Simulation summary

- lone Ga ad-atom on Cu(111): PBEsol (remark: the same calculation in r2SCAN+rVV10 missed its lab check on barriers) surface migration energy by the hopping mechanism, easiest direction 0.053 eV